Calculated properties

* PdPtGeSi (No. 26): PBEsol+DMFT largest lasting moment of a d shell in the paramagnet 0.000 μB, largest instantaneous moment of a d shell 0.776 μB, mass enhancement of the quasiparticles 1.007
* Ca$_{3}$CoC$_{4}$ (No. 12), ε$_{biax}$ = -0.5% in the (100) plane: PBEsol+DMFT largest lasting moment of a d shell in the paramagnet 0.400 μB, largest instantaneous moment of a d shell 1.371 μB, mass enhancement of the quasiparticles 1.726
* WV$_{3}$C$_{4}$ (No. 38), with the lattice vectors of WSi$_{3}$C$_{4}$: PBEsol+DMFT largest lasting moment of a d shell in the paramagnet 0.186 μB, largest instantaneous moment of a d shell 1.701 μB, mass enhancement of the quasiparticles 1.181
* Cu$_{2}$NiSiO$_{4}$ (No. 10): PBEsol+DMFT largest lasting moment of a d shell in the paramagnet 1.865 μB, largest instantaneous moment of a d shell 1.903 μB